{"compound": "amorphous InGaZnO4 generated with a cooling rate of 270 K/ps", "system": "In atom (with a share of the trapped electrons; neighbours O at 2.19, 2.21, 2.31 and 2.31 Å; nearest metal In at 2.83 Å; 3.45 Å from the defect) at interstitial H (charge -1; as a hydroxyl; nearest metals Ga at 2.5 Å, In at 2.7 Å, Zn at 3.0 Å, In at 3.4 Å and In at 3.5 Å)", "method": "r2SCAN", "remark": "not checked against measurements; a learned potential made the glass; it may ionize in a larger cell; metals trap two of the electrons, and in HSE06 such forms are almost never as stable as charge +1; without the cell's charged background, about 0.2 eV higher per unit of positive charge; with the core hole its sign may differ", "initial-state indium 1s core-electron binding energy minus its mean value in the film without defects [eV]": -0.06, "initial-state ΔBE(In 1s) vs. the same atom without the defect [eV]": -0.38}